We ran EAM (force field) on the (110) surface of W5Mo2 (space group C2/m) (12.9 Å film) and found that its surface formation energy is 2.75 J m⁻². We ran GGA-PBEsol on a (101)-oriented surface of Th2Ag (space group I4/mcm) (thickness t = 11.3 Å) and found that its surface formation energy is 1.38 J m⁻². When Rb2CaZnBr6 (space group Fm-3m) is calculated with GGA-PBE, the volume per atom is 33.6 Å³ per atom. When a neutral Mo vacancy (site 1 of 2) in β′-MoO3 (space group P21/c) (32-atom cell, Mo-rich) is calculated with GGA-PBEsol, the E_form is 10.33 eV. When YScN2 (space group P4/mmm) is calculated with GGA-PBEsol (remark: doubtful), the Hill-averaged shear modulus G_H is 140.1 GPa, the Hill-averaged Young's modulus is 336.0 GPa, the C11 is 370.2 GPa, the C12 is 93.99 GPa, the C13 is 91.28 GPa and the C33 is 381.8 GPa. We ran RPBE on a Fe_Ga center in GaP (1 in every 16 substituted) (remark: doubtful: the moment doesn't fit the electron count, so bands are partly filled on this k-mesh) and found that its total magnetic moment per cell is 4.761 Bohr magnetons and its highest spin magnetic moment among all atomic sites is 3.167 Bohr magnetons. We ran GGA-PBE on a (100)-oriented surface of TaWO4 (space group Cmmm) (thickness t = 3.5 Å) (remark: doubtful) and found that its near-Fermi-level density of states (DOS, window half-width ≈ 0.2 eV) is 0.625 states/eV per atom. When Ti3MoSi2C6 (space group C2) is calculated with r²SCAN, the minimum distance between any two atoms is 1.890 angstrom. We ran DFT-LDA on a (100)-oriented surface of Rb2PdTe2 (space group Immm) (thickness t = 7.9 Å) and found that its surface formation energy is 0.65 J m⁻². We ran HSEsol on CrCS (space group Pmn2_1) (remark: doubtful: the cell's symmetry or starting geometry may have kept it from a lower structure) and found that its calculated E_gap is 0.00 eV. When Ti2SeS (space group Imm2) is calculated with DFT-LDA, the near-Fermi-level density of states (DOS, window half-width ≈ 0.4 eV) is 0.342 states/eV per atom. We ran r²SCAN on a (010) film of Ti2SiGe (about 7 Å thick (on the ordered crystal's own axes)) and found that its vacuum work function is 4.02 eV. We ran PET-OMAD-S (machine-learned potential) on the (110) surface of InN (space group F-43m) (14.1 Å film) and found that its surface formation energy is 1.45 J m⁻². When a free-standing 2D crystal of Bi2Te3 is calculated with r²SCAN, the ionization potential (IP) is 5.65 eV. When a neutral Cu interstitial in ZrPtSi (space group F-43m) (24-atom cell, from the pure elements) is calculated with PET-OMat-S+D3(BJ) (machine-learned potential), the E_form is 1.10 eV. We ran PBE+D3(BJ) on a free-standing 2D crystal of ZrSnS2Se2 (space group P2/m) (number of layers: 1) and found that its cleaving energy is 0.37 J m⁻².